First-principles data

Crystal	Symmetry	System	Functional	Remark	Result
CsOsF6	R-3	-3% uniaxial strain along [1-100]	r2SCAN0	-	largest spin moment on one atom 2.397 μB
AuCu₃F₈	C2/m	-	r2SCAN+rVV10	not the ground state	largest spin moment on one atom 0.781 μB; energy of mixing from AuF2 and CuF2 in the Cmce structure 7.686 meV/atom
CrSbF₆	R3̄	shear strain of +4.5% between the [11̄00] and [0001] directions	r2SCAN	doubtful: it relaxed to a cell whose proportions differ from the given one's by over 8%	largest spin moment on one atom 2.557 μB; energy relative to the unstrained cell 3.642 meV/atom; shear stress 1.818 GPa
MnZrBa₂O₆	Fm3̄m	-	PBEsol+SOC	not the ground state	largest spin moment on one atom 2.658 μB; largest orbital moment on one atom, in size 0.023 μB